Calculated properties

Within transition-state theory on RPBE//r2SCAN+rVV10, the etch step (*Si)3Si(NH2) + H2O(g) → (*Si)2Si(NH2)(OH) + *SiH (H2O breaking the Si-Si back bond) on hydrogen-terminated silicon (111) with one Si-H bond per top-layer atom (periodic slab with a lateral area of 1.15 nm²) (remark: r2SCAN+rVV10 missed its lab check on barriers) is found to have a log10 of the forward rate per vacant site (s⁻¹) from the gas at a reactant partial pressure of 1 Torr and 25 °C of -34.4, a log10 of the forward rate per vacant site (s⁻¹) from the gas at a reactant partial pressure of 1 Torr and 250 °C of -18.9 and a log10 of the forward rate per vacant site (s⁻¹) from the gas at a reactant partial pressure of 1 Torr and 600 °C of -10.6.

The etch step (*O)2SiF2 + H2S(g) → (*O)SiF2(SH) + *OH (H2S breaking the Si-O back bond; once the site has reacted with 1 HF) on OH-terminated SiO$_{2}$(101) (α-cristobalite, single silanols, 4.9 OH nm⁻²) (periodic slab with a lateral area of 1.63 nm²) was studied in transition-state theory on HSE06-D3(BJ)//r2SCAN+rVV10 (remark: r2SCAN+rVV10 missed its lab check on barriers; a higher saddle may lie on the way), where its log10 of the forward rate per vacant site (s⁻¹) from the gas at a reactant partial pressure of 1 Torr and 25 °C equals -20.1, its log10 of the forward rate per vacant site (s⁻¹) from the gas at a reactant partial pressure of 1 Torr and 250 °C equals -10.8, its log10 of the forward rate per vacant site (s⁻¹) from the gas at a reactant partial pressure of 1 Torr and 600 °C equals -5.7, its decadic logarithm of the barrier-crossing rate constant in s⁻¹ from the adsorbed state at 25 °C equals -17.7, its decadic logarithm of the barrier-crossing rate constant in s⁻¹ from the adsorbed state at 250 °C equals -5.2 and its decadic logarithm of the barrier-crossing rate constant in s⁻¹ from the adsorbed state at 600 °C equals 1.4.